Calculated properties

r2SCAN + SOC predicts that negative charge carriers (e⁻) in silica (No. 36) has a Seebeck coefficient at 900 K (doping 1e+18 per cm³) of -565 μV/K, a Seebeck coefficient at 900 K (doping 1e+19 per cm³) of -368 μV/K and a Seebeck coefficient at 900 K (doping 1e+20 per cm³) of -178 μV/K.

r2SCAN + SOC gives p-type carriers in Zn3TeS2 (No. 9) a Seebeck coefficient at 900 K (doping 1e+18 per cm³) of 674 μV/K, a Seebeck coefficient at 900 K (doping 1e+19 per cm³) of 477 μV/K, a Seebeck coefficient at 900 K (doping 1e+20 per cm³) of 286 μV/K and a Seebeck coefficient at 900 K (doping 1e+21 per cm³) of 123 μV/K.

r2SCAN + SOC predicts that p-type carriers in calcium magnesium germanide (CaMgGe) (No. 62) (remark: The undoped crystal's own electrons and holes change the coefficient by 10 μV/K or more up to 10¹⁸ per cm³ at 300 K, up to 10¹⁹ at 600 K and up to 10²⁰ at 900 K, and the second set's often at heavier doping and lower temperature too. Those values, of which some even have their sign reversed, hang on the gap, and on giving electrons and holes the same relaxation time. r2SCAN usually makes a gap too narrow. HSE06 gives these bands a gap of 0.27 eV) has a Seebeck coefficient at 900 K (doping 1e+18 per cm³) of -22 μV/K, a Seebeck coefficient at 900 K (doping 1e+19 per cm³) of 12 μV/K, a Seebeck coefficient at 900 K (doping 1e+20 per cm³) of 160 μV/K and a Seebeck coefficient at 900 K (doping 1e+21 per cm³) of 95 μV/K.

r2SCAN + SOC predicts that negative charge carriers (e⁻) in Sb2SeS2 (No. 12) (remark: The undoped crystal's own electrons and holes change the coefficient by 10 μV/K or more up to 10¹⁸ per cm³ at 900 K, and the second set's often at heavier doping and lower temperature too. Those values hang on the gap, and on giving electrons and holes the same relaxation time. r2SCAN usually makes a gap too narrow. HSE06 gives these bands a gap of 1.36 eV) has a Seebeck coefficient at 900 K (doping 1e+18 per cm³) of -595 μV/K, a Seebeck coefficient at 900 K (doping 1e+19 per cm³) of -432 μV/K, a Seebeck coefficient at 900 K (doping 1e+20 per cm³) of -238 μV/K and a Seebeck coefficient at 900 K (doping 1e+21 per cm³) of -69 μV/K.

HSE06 + SOC gives negative charge carriers (e⁻) in lanthanum tin oxide (La2SnO5) (No. 55) a Seebeck coefficient at 900 K (doping 1e+18 per cm³) of -543 μV/K, a Seebeck coefficient at 900 K (doping 1e+19 per cm³) of -348 μV/K and a Seebeck coefficient at 900 K (doping 1e+20 per cm³) of -177 μV/K.

HSE06 + SOC predicts that p-type carriers in barium yttrium tungsten oxide (Ba3Y2WO9) (No. 164) has a Seebeck coefficient at 900 K (doping 1e+18 per cm³) of 832 μV/K, a Seebeck coefficient at 900 K (doping 1e+19 per cm³) of 633 μV/K, a Seebeck coefficient at 900 K (doping 1e+20 per cm³) of 436 μV/K and a Seebeck coefficient at 900 K (doping 1e+21 per cm³) of 245 μV/K.

r2SCAN + SOC gives p-type carriers in SBN50 (No. 123) a Seebeck coefficient at 900 K (doping 1e+18 per cm³) of 848 μV/K, a Seebeck coefficient at 900 K (doping 1e+19 per cm³) of 650 μV/K, a Seebeck coefficient at 900 K (doping 1e+20 per cm³) of 451 μV/K and a Seebeck coefficient at 900 K (doping 1e+21 per cm³) of 252 μV/K.

HSE06 + SOC gives p-type carriers in antifluorite magnesium stannide a Seebeck coefficient at 900 K (doping 1e+18 per cm³) of -48 μV/K, a Seebeck coefficient at 900 K (doping 1e+19 per cm³) of -29 μV/K, a Seebeck coefficient at 900 K (doping 1e+20 per cm³) of 111 μV/K and a Seebeck coefficient at 900 K (doping 1e+21 per cm³) of 86 μV/K.

HSE06 + SOC gives p-type carriers in Cu3NbTe3S (No. 160) a Seebeck coefficient at 900 K (doping 1e+18 per cm³) of 536 μV/K, a Seebeck coefficient at 900 K (doping 1e+19 per cm³) of 341 μV/K, a Seebeck coefficient at 900 K (doping 1e+20 per cm³) of 169 μV/K and a Seebeck coefficient at 900 K (doping 1e+21 per cm³) of 94 μV/K.

r2SCAN + SOC gives electrons in Y2Hf2O5S2 (I4/mmm) a Seebeck coefficient at 900 K (doping 1e+18 per cm³) of -604 μV/K, a Seebeck coefficient at 900 K (doping 1e+19 per cm³) of -406 μV/K, a Seebeck coefficient at 900 K (doping 1e+20 per cm³) of -217 μV/K and a Seebeck coefficient at 900 K (doping 1e+21 per cm³) of -85 μV/K.

r2SCAN + SOC gives holes in Ba2Ag2AsP (P-6m2) (remark: The undoped crystal's own electrons and holes change the coefficient by 10 μV/K or more up to 10¹⁸ per cm³ at 600 K and up to 10¹⁹ at 900 K, and the second set's often at heavier doping and lower temperature too. Those values hang on the gap, and on giving electrons and holes the same relaxation time. r2SCAN usually makes a gap too narrow. HSE06 gives these bands a gap of 0.74 eV) a Seebeck coefficient at 900 K (doping 1e+18 per cm³) of 133 μV/K, a Seebeck coefficient at 900 K (doping 1e+19 per cm³) of 245 μV/K and a Seebeck coefficient at 900 K (doping 1e+20 per cm³) of 162 μV/K.

r2SCAN + SOC gives electrons in chalcopyrite Ga2AsP (I-42d) a Seebeck coefficient at 900 K (doping 1e+18 per cm³) of -680 μV/K, a Seebeck coefficient at 900 K (doping 1e+19 per cm³) of -482 μV/K, a Seebeck coefficient at 900 K (doping 1e+20 per cm³) of -290 μV/K and a Seebeck coefficient at 900 K (doping 1e+21 per cm³) of -128 μV/K.

r2SCAN + SOC gives electrons in RbNdTe2 (R-3m) a Seebeck coefficient at 900 K (doping 1e+18 per cm³) of -677 μV/K, a Seebeck coefficient at 900 K (doping 1e+19 per cm³) of -481 μV/K, a Seebeck coefficient at 900 K (doping 1e+20 per cm³) of -287 μV/K and a Seebeck coefficient at 900 K (doping 1e+21 per cm³) of -118 μV/K.

r2SCAN + SOC predicts that p-type carriers in calcium yttrium bismuth oxide (Ca2YBiO6) (No. 146) (remark: The holes are so heavy that they may hop rather than move in bands, which the calculation assumes) has a Seebeck coefficient at 900 K (doping 1e+18 per cm³) of 920 μV/K, a Seebeck coefficient at 900 K (doping 1e+19 per cm³) of 721 μV/K, a Seebeck coefficient at 900 K (doping 1e+20 per cm³) of 523 μV/K and a Seebeck coefficient at 900 K (doping 1e+21 per cm³) of 325 μV/K.

r2SCAN + SOC predicts that p-type carriers in cesium cadmium gold sulfide (CsCdAuS2) (No. 67) has a Seebeck coefficient at 900 K (doping 1e+18 per cm³) of 736 μV/K, a Seebeck coefficient at 900 K (doping 1e+19 per cm³) of 538 μV/K, a Seebeck coefficient at 900 K (doping 1e+20 per cm³) of 342 μV/K and a Seebeck coefficient at 900 K (doping 1e+21 per cm³) of 156 μV/K.

r2SCAN + SOC predicts that holes in Li2ZnSnS4 (Pc) has a Seebeck coefficient at 900 K (doping 1e+18 per cm³) of 754 μV/K, a Seebeck coefficient at 900 K (doping 1e+19 per cm³) of 556 μV/K, a Seebeck coefficient at 900 K (doping 1e+20 per cm³) of 359 μV/K and a Seebeck coefficient at 900 K (doping 1e+21 per cm³) of 173 μV/K.

r2SCAN + SOC predicts that negative charge carriers (e⁻) in xenotime terbium phosphate has a Seebeck coefficient at 900 K (doping 1e+18 per cm³) of -812 μV/K, a Seebeck coefficient at 900 K (doping 1e+19 per cm³) of -613 μV/K, a Seebeck coefficient at 900 K (doping 1e+20 per cm³) of -415 μV/K and a Seebeck coefficient at 900 K (doping 1e+21 per cm³) of -222 μV/K.

r2SCAN + SOC gives electrons in SmTaO4 (P2/c) a Seebeck coefficient at 900 K (doping 1e+18 per cm³) of -757 μV/K, a Seebeck coefficient at 900 K (doping 1e+19 per cm³) of -558 μV/K, a Seebeck coefficient at 900 K (doping 1e+20 per cm³) of -361 μV/K and a Seebeck coefficient at 900 K (doping 1e+21 per cm³) of -173 μV/K.

HSE06 + SOC predicts that negative charge carriers (e⁻) in magnesium cadmium zinc selenide (MgCdZn2Se4) (No. 121) has a Seebeck coefficient at 900 K (doping 1e+18 per cm³) of -400 μV/K, a Seebeck coefficient at 900 K (doping 1e+19 per cm³) of -211 μV/K and a Seebeck coefficient at 900 K (doping 1e+20 per cm³) of -73 μV/K.

HSE06 + SOC predicts that negative charge carriers (e⁻) in copper hafnium sulfide (Cu2HfS3) (No. 11) has a Seebeck coefficient at 900 K (doping 1e+18 per cm³) of -693 μV/K, a Seebeck coefficient at 900 K (doping 1e+19 per cm³) of -497 μV/K, a Seebeck coefficient at 900 K (doping 1e+20 per cm³) of -298 μV/K and a Seebeck coefficient at 900 K (doping 1e+21 per cm³) of -97 μV/K.

r2SCAN + SOC gives negative charge carriers (e⁻) in Ba2SiN2 (No. 64) (remark: The undoped crystal's own electrons and holes change the coefficient by 10 μV/K or more up to 10²⁰ per cm³ at 300 K, up to 10²⁰ at 600 K and up to 10²¹ at 900 K, and the second set's often at heavier doping and lower temperature too. Those values hang on the overlap, and on giving electrons and holes the same relaxation time. r2SCAN can close a real gap) a Seebeck coefficient at 900 K (doping 1e+18 per cm³) of -9 μV/K, a Seebeck coefficient at 900 K (doping 1e+19 per cm³) of -11 μV/K, a Seebeck coefficient at 900 K (doping 1e+20 per cm³) of -24 μV/K and a Seebeck coefficient at 900 K (doping 1e+21 per cm³) of -60 μV/K.

HSE06 + SOC predicts that electrons in Sr3Ga3SbSi2O14 (P321) has a Seebeck coefficient at 900 K (doping 1e+18 per cm³) of -530 μV/K, a Seebeck coefficient at 900 K (doping 1e+19 per cm³) of -334 μV/K and a Seebeck coefficient at 900 K (doping 1e+20 per cm³) of -153 μV/K.

HSE06 + SOC gives negative charge carriers (e⁻) in hexagonal ZIS (No. 164) a Seebeck coefficient at 900 K (doping 1e+18 per cm³) of -445 μV/K, a Seebeck coefficient at 900 K (doping 1e+19 per cm³) of -260 μV/K and a Seebeck coefficient at 900 K (doping 1e+20 per cm³) of -82 μV/K.

HSE06 + SOC gives negative charge carriers (e⁻) in magnesium chromium nitride (Mg3CrN4) (No. 31) a Seebeck coefficient at 900 K (doping 1e+18 per cm³) of -824 μV/K, a Seebeck coefficient at 900 K (doping 1e+19 per cm³) of -626 μV/K, a Seebeck coefficient at 900 K (doping 1e+20 per cm³) of -427 μV/K and a Seebeck coefficient at 900 K (doping 1e+21 per cm³) of -229 μV/K.